Calculated properties

According to DFT (LDA), orthorhombic Cs₂PbCdBr₆ (No. 25) (uniaxially strained by +2.4% along [010], zero transverse strain) has a mean NN distance of 2.962 Å, a shortest bond length from Pb to its first coordination sphere of 2.805 Å and a longest Pb–neighbour distance in the first coordination sphere of 2.986 Å.
At the DFT-PBE level, orthorhombic NbVW₂Ge₄Si₄ (No. 47) (applied [010]–[100] shear of +6.75%) shows a mean NN distance of 2.645 Å, a shortest bond length from W to its first coordination sphere of 2.651 Å and a longest W–neighbour distance in the first coordination sphere of 2.788 Å.
According to DFT-PBEsol, hexagonal CsMgBr₃ (No. 194) (at the lattice parameters of CsCdBr₃) has a mean NN distance of 2.909 Å and an average nearest-neighbor distance at the 6-coordinate Mg site of 2.684 Å.
At the DFT-PBE level, cubic Rb₃NaMg₄F₁₂ (No. 229) (under biaxial strain of +2.25% in the (111) plane, other dimensions fixed) shows a mean NN distance of 2.240 Å, a shortest bond length from Na to its first coordination sphere of 2.867 Å and a longest Na–neighbour distance in the first coordination sphere of 2.925 Å.
According to DFT-PBE, AgAuCu3Al5 (Cm) (-3% biaxial strain in the (100) plane, other dimensions held) has a mean NN distance of 2.461 Å, a shortest bond length from Al to its first coordination sphere of 2.379 Å and a longest Al–neighbour distance in the first coordination sphere of 3.162 Å.
According to DFT-PBEsol, a sheet of SrZrTe6 (+2.4% biaxial strain in its plane) has a mean NN distance of 3.094 Å, a vertical distance between the top and bottom atoms of 9.015 Å, a shortest bond length from Zr to its first coordination sphere of 2.933 Å and a longest Zr–neighbour distance in the first coordination sphere of 3.239 Å.
According to DFT-PBEsol, orthorhombic YRe₂SiC (No. 63) (applied [001]–[010] shear of +1.5%) has a mean NN distance of 2.194 Å, a shortest bond length from Re to its first coordination sphere of 1.922 Å and a longest Re–neighbour distance in the first coordination sphere of 1.959 Å.
At the DFT-PBEsol level, cubic Pb₂TiSnO₆ (No. 225) (at the lattice parameters of Ba₂TiSnO₆) shows a mean NN distance of 2.167 Å and an average nearest-neighbor distance at the 12-coordinate Pb site of 2.870 Å.
At the DFT-PBE level, YbS (Fm-3m) (on the lattice of YbSe) (remark: doubtful) shows a mean NN distance of 2.952 Å and an average nearest-neighbor distance at the 6-coordinate S site of 2.952 Å.
At the DFT (r2SCAN) level, hexagonal CoPd₃ (No. 194) (at the lattice parameters of CoNi₃) shows a mean NN distance of 2.431 Å and an average nearest-neighbor distance at the 12-coordinate Pd site of 2.468 Å.
According to rev-vdW-DF2, monoclinic FeCl₂ (No. 12) (under biaxial strain of +3% in the (001) plane, other dimensions fixed) (remark: not the ground state) has a mean NN distance of 2.472 Å, a shortest bond length from Cl to its first coordination sphere of 2.472 Å and a longest Cl–neighbour distance in the first coordination sphere of 2.496 Å.
According to DFT-PBE, orthorhombic CdZn₃Se₃Te (No. 25) (applied [010]–[100] shear of +3.6%) has a mean NN distance of 2.549 Å, a shortest bond length from Se to its first coordination sphere of 2.507 Å and a longest Se–neighbour distance in the first coordination sphere of 2.673 Å.
At the DFT-PBEsol level, monoclinic CdV₂O₆ (No. 12) (at the lattice parameters of ZnV₂O₆) shows a mean NN distance of 1.753 Å and an average nearest-neighbor distance at the 4-coordinate Cd site of 2.230 Å.
At the DFT-PBEsol level, trigonal RbAu₃Se₂ (No. 164) (under biaxial strain of +3.6% in the (0001) plane, other dimensions fixed) shows a mean NN distance of 2.664 Å, a shortest bond length from Se to its first coordination sphere of 2.449 Å and a longest Se–neighbour distance in the first coordination sphere of 2.449 Å.
At the DFT-PBEsol level, NaCl-type BaSe (under biaxial strain of +1.5% in the (001) plane, other dimensions fixed) shows a mean NN distance of 3.289 Å, a shortest bond length from Se to its first coordination sphere of 3.289 Å and a longest Se–neighbour distance in the first coordination sphere of 3.339 Å.
At the DFT-PBEsol level, BaSrZr2S6 (P-6m2) (on the lattice of BaSrTi2S6) shows a mean NN distance of 2.660 Å and an average nearest-neighbor distance at the 6-coordinate Zr site of 2.502 Å.